Calculated properties

| Formula | Symmetry | Case | Theory | Remark | Result |
|---|---|---|---|---|---|
| dissociation of adsorbed SiCl$_3$CH$_3$ into adsorbed CH$_3$ and SiCl$_3$ on Si-terminated ZrSi$_2$(021) (lattice parameters c < a < b) | - | - | RPBE//rev-vdW-DF2 | not checked against measurements | Δ$_r$E for separately adsorbed species -0.53 eV |
| (2×1) Si(100) with F on every dimer atom, one each | - | etch step F2(g) → F (on a further Si) + F (on the site's own Si and its neighbour Si), with the surface's Si-Si parted (the first reaction of F2 near the Si-O back bond of (*O)(*Si)(*SiF)SiF; O inserted in one of its back bonds), 1.18 nm² cell | RPBE//r2SCAN+rVV10 | not checked against measurements | reactant adsorption energy before reaction (negative means binding) 0.14 eV; reaction energy relative to the separated reactants -5.76 eV |
| Ga$_3$RuY | Pm$\bar{3}$m | r2SCAN structure | r2SCAN + Boltzmann transport with a constant mean free path | not checked against measurements | transverse orbital magnetoresistance Δρ/ρ at Bλ = 100 T nm (averaged over three axes) 2.3 %; transverse orbital magnetoresistance Δρ/ρ at Bλ = 1000 T nm (averaged over three axes) 48 %; three-axis-averaged longitudinal orbital magnetoresistance at Bλ = 100 T·nm 0.86 %; three-axis-averaged longitudinal orbital magnetoresistance at Bλ = 1000 T·nm 12 % |
| SiH2Br2 adsorbed on Si-terminated C54-TiSi2(111) | - | - | r2SCAN+rVV10//rev-vdW-DF2 | the same calculation in rev-vdW-DF2 missed its lab check; some starts fell apart, so it may be short-lived | E$_{ads}$ (negative if bound) -0.59 eV; energy of formation from HBr(g), SiH$_4$(g) and H$_2$(g) -2.18 eV |